{"formula": "Cl-substituted a-HfO2, 0.8 of the initial 6.7 OH per nm² exchanged for Cl", "case": "lateral cell area of 1.20 nm²", "xc": "r2SCAN+rVV10", "remark": "one patch of a glass that a learned potential made", "mean net atomic charge (Bader) before modification, surface Hf that gains 1 added Cl neighbors [e]": 2.74, "mean QTAIM (Bader) atomic charge of surface Hf in the modified surface, 1 added Cl attached [e]": 2.70, "average initial length of the Hf–O back bonds left unbroken by the modification, for surface Hf atoms that bond to 1 added Cl [Å]": 2.186, "mean Hf–O back-bond length after modification, intact back bonds of surface Hf bonded to 1 added Cl [Å]": 2.162}